Formula; Symmetry; Theory; Real part of the refractive index; Birefringence
K3SeS2; P-62m; r2SCAN, of the electrons alone; 1.778; 0.299